First-principles data

With r2SCAN meta-GGA, we obtain for a (010)-oriented monoclinic Ga2In2La3 surface (C2/m) (4.1 Å film) an electronic DOS in a window of about ±0.2 eV centered on the Fermi energy of 1.041 states/eV per atom.
Calculations on a (010)-oriented monoclinic Sn3Pd2Ca3 surface (C2/m) (4.6 Å film) with r2SCAN meta-GGA (remark: doubtful) yield an electronic DOS in a window of about ±0.2 eV centered on the Fermi energy of 0.381 states/eV per atom.
Calculations on a (001)-oriented orthorhombic ordered Ta0.25Nb0.75O2 surface (Immm) (7.0 Å film) with HSE06 hybrid DFT (remark: doubtful: the cell may not be fully relaxed) yield an electronic DOS in a window of about ±0.2 eV centered on the Fermi energy of 0.436 states/eV per atom.
Calculations on a (001)-oriented orthorhombic RhTaP surface (Pnma) (10.7 Å film) with HISS yield an electronic DOS in a window of about ±0.2 eV centered on the Fermi energy of 0.560 states/eV per atom.
Calculations on a (100)-oriented tetragonal CuBaGe3 surface (I4mm) (4.5 Å film) with PBEsol+SOC yield an electronic DOS in a window of about ±0.2 eV centered on the Fermi energy of 0.603 states/eV per atom.
With MS1, we obtain for cubic InCuAgHf (F-43m) an electronic DOS in a window of about ±0.2 eV centered on the Fermi energy of 0.332 states/eV per atom and a ⟨v_F⟩ of 7.367 10⁵ m/s.
Calculations on tetragonal ScBaP (P4/nmm) with r2SCAN+SOC yield an electronic DOS in a window of about ±0.2 eV centered on the Fermi energy of 0.817 states/eV per atom.
Calculations on orthorhombic AlNi4 (Imma) with HSE06 hybrid DFT yield an electronic DOS in a window of about ±0.2 eV centered on the Fermi energy of 0.329 states/eV per atom, a DOS spin polarization near E_F of -19.54 % and a largest single-site spin moment (m_max) of 0.759 Bohr magnetons.
Calculations on a (100) surface slab of MoB (about 8 Å thick, with W for the outermost Mo) with vdW-DF3-opt2 yield an electronic DOS in a window of about ±0.2 eV centered on the Fermi energy of 0.605 states/eV per atom.
Calculations on a (100)-oriented tetragonal Ag3Ba2Se2S2 surface (I4/mmm) (9.5 Å film) with HSE06 hybrid DFT yield an electronic DOS in a window of about ±0.2 eV centered on the Fermi energy of 0.191 states/eV per atom.
Calculations on a (10-10)-oriented hexagonal GaIrFe surface (P-62m) (16.4 Å film) with optPBE-vdW yield an electronic DOS in a window of about ±0.2 eV centered on the Fermi energy of 0.782 states/eV per atom, a DOS spin polarization near E_F of -24.63 % and a largest single-site spin moment (m_max) of 2.719 Bohr magnetons.
With DFT (PBEsol), we obtain for a (110)-oriented tetragonal Cu5Ta surface (P4/mmm) (7.7 Å film) an electronic DOS in a window of about ±0.2 eV centered on the Fermi energy of 0.608 states/eV per atom.
With r2SCAN meta-GGA, we obtain for a (110)-oriented tetragonal Al4RhRu3 surface (P4/mmm) (8.4 Å film) an electronic DOS in a window of about ±0.2 eV centered on the Fermi energy of 0.727 states/eV per atom.
With DFT (PBEsol), we obtain for the (10-11) surface of Ag2Cu2In (R-3m) (10.0 Å film) an electronic DOS in a window of about ±0.2 eV centered on the Fermi energy of 0.303 states/eV per atom.
With DFT (PBEsol), we obtain for KRhF6 (R-3m) an electronic DOS in a window of about ±0.2 eV centered on the Fermi energy of 0.843 states/eV per atom, a DOS spin polarization near E_F of -99.99 % and a largest single-site spin moment (m_max) of 0.922 Bohr magnetons.
With DFT-LDA, we obtain for a free-standing 2D crystal of rhombohedral VTe2 (R3m) (1 layer) an electronic DOS in a window of about ±0.2 eV centered on the Fermi energy of 0.512 states/eV per atom, a DOS spin polarization near E_F of 12.66 % and a largest single-site spin moment (m_max) of 0.883 Bohr magnetons.
With r2SCAN+D3(BJ)-ATM, we obtain for a (100)-oriented tetragonal AlZnPd2Sr surface (I-4m2) (6.3 Å film) an electronic DOS in a window of about ±0.2 eV centered on the Fermi energy of 0.486 states/eV per atom.
Calculations on a (100) surface slab of Al2Zn2Sr (about 8 Å thick (on the ordered crystal's own axes)) with r2SCAN meta-GGA (remark: doubtful) yield an electronic DOS in a window of about ±0.2 eV centered on the Fermi energy of 0.431 states/eV per atom.
With HISS, we obtain for tetragonal MoNb4 (I4/m) an electronic DOS in a window of about ±0.2 eV centered on the Fermi energy of 0.950 states/eV per atom.
Calculations on a (100)-oriented tetragonal AlCu2Ni surface (I-4m2) (3.6 Å film) with WC yield an electronic DOS in a window of about ±0.2 eV centered on the Fermi energy of 0.543 states/eV per atom.
Calculations on tetragonal Cu4Pd5 (I4/mmm) with SOGGA yield an electronic DOS in a window of about ±0.2 eV centered on the Fermi energy of 0.826 states/eV per atom.
With r2SCAN meta-GGA, we obtain for tetragonal PdLaSi (I41md) an electronic DOS in a window of about ±0.2 eV centered on the Fermi energy of 0.558 states/eV per atom.
Calculations on a (0001)-oriented hexagonal Sn3Pd2 surface (P63/mmc) (13.0 Å film) with r2SCAN meta-GGA (remark: doubtful) yield an electronic DOS in a window of about ±0.2 eV centered on the Fermi energy of 0.443 states/eV per atom.
With r2SCAN meta-GGA, we obtain for a (110)-oriented cubic Zn2PdTi surface (F-43m) (8.6 Å film) an electronic DOS in a window of about ±0.2 eV centered on the Fermi energy of 0.541 states/eV per atom.
Calculations on a (110)-oriented cubic FeMn2As surface (F-43m) (6.0 Å film) with HSE06 hybrid DFT yield an electronic DOS in a window of about ±0.2 eV centered on the Fermi energy of 0.253 states/eV per atom, a DOS spin polarization near E_F of 12.20 % and a largest single-site spin moment (m_max) of 3.935 Bohr magnetons.
Calculations on a (100)-oriented orthorhombic PdRhHf4 surface (Cmmm) (9.2 Å film) with r2SCAN+SOC yield an electronic DOS in a window of about ±0.2 eV centered on the Fermi energy of 0.712 states/eV per atom.
Calculations on a (110) film of TaNiGa (about 12 Å thick, with Sn for the outermost Ga) with r2SCAN meta-GGA yield an electronic DOS in a window of about ±0.2 eV centered on the Fermi energy of 0.666 states/eV per atom.
Calculations on a (010)-oriented orthorhombic TiScGe4 surface (Amm2) (9.3 Å film) with r2SCAN meta-GGA yield an electronic DOS in a window of about ±0.2 eV centered on the Fermi energy of 0.588 states/eV per atom.
Calculations on a (001)-oriented tetragonal La2Mg2Sb2N surface (I4/mmm) (8.0 Å film) with DFT-LDA yield an electronic DOS in a window of about ±0.2 eV centered on the Fermi energy of 0.336 states/eV per atom.
Calculations on a (110)-oriented tetragonal ZnAgTe2 surface (I-42d) (4.4 Å film) with vdW-DF2 yield an electronic DOS in a window of about ±0.2 eV centered on the Fermi energy of 1.115 states/eV per atom.
With DFT (PBEsol), we obtain for a (010)-oriented monoclinic CuY6Se3S2 surface (C2/m) (17.8 Å film) an electronic DOS in a window of about ±0.2 eV centered on the Fermi energy of 0.414 states/eV per atom.
Calculations on the (001) surface of Pt5P2 (C2/c) (11.0 Å film) with r2SCAN meta-GGA yield an electronic DOS in a window of about ±0.2 eV centered on the Fermi energy of 0.448 states/eV per atom.